Calculated properties

* KPa2P3 [P-3m1]: r2SCAN (remark: the magnetic order is undecided) magnetic moment 0.04 μ_B/atom